DFT results

BiSbSe3 (space group Pnma), (100) surface, 11.6 Å film by PBEsol -> mean distance to the nearest neighbour 2.711 Å, distance between the film's outermost nuclei 11.03 Å, shortest distance between two atoms 2.587 Å
NbNiAl2 (space group I-4m2), (100) surface, 7.5 Å film by PBEsol -> mean distance to the nearest neighbour 2.508 Å, distance between the film's outermost nuclei 6.089 Å, shortest distance between two atoms 2.416 Å
N3 Nb1 Ti2(10-10) (space group P-3m1), 7.8 Å film by PBEsol -> mean distance to the nearest neighbour 2.008 Å, distance between the film's outermost nuclei 6.729 Å, shortest distance between two atoms 1.915 Å
Ni1 Se10 Ta4 Zn1, two-dimensional (2D) nanosheet by PBE -> mean distance to the nearest neighbour 2.462 Å, height between the outermost atoms 4.532 Å, lattice constant a 3.560 Å, lattice constant b 15.68 Å, mean distance from Ni to its 4 nearest neighbours 2.369 Å, mean distance from Zn to its 4 nearest neighbours 2.419 Å